ωB97X-D3(BJ) run on gaseous PdI, name: palladium monoiodide finished: zero-point energy correction = 0.014 eV, harmonic frequency ωe = 224 cm-1
ωB97X-D3(BJ) run on gaseous SnH3(tBu)⁺, doublet, cation of: (tert-butyl)trihydridotin finished: zero-point energy correction = 3.824 eV
ωB97X-D3(BJ) run on gaseous Zn(tBu), name: (tert-butyl)zinc finished: zero-point energy correction = 3.265 eV
ωB97X-D3(BJ) run on gaseous RhOCl2⁺, triplet, cation of: dichlorooxorhodium (remark: a ground state's spin is unsure) finished: zero-point energy correction = 0.149 eV
ωB97X-D3(BJ) run on gaseous InMe2(SH), name: dimethyl(sulfanyl)indium finished: zero-point energy correction = 2.197 eV
ωB97X-D3(BJ) run on gaseous Si(iPr)Cl3⁻, doublet, anion of: trichloro(isopropyl)silane finished: zero-point energy correction = 2.679 eV
ωB97X-D3(BJ) run on gaseous ZnEt(iPr)⁻, doublet, anion of: ethyl(isopropyl)zinc (remark: more diffuse functions might bind the anion more; the ion is at best metastable) finished: zero-point energy correction = 4.218 eV
ωB97X-D3(BJ) run on gaseous Nb(NtBu)F3, name: (tert-butylimido)trifluoroniobium finished: zero-point energy correction = 3.647 eV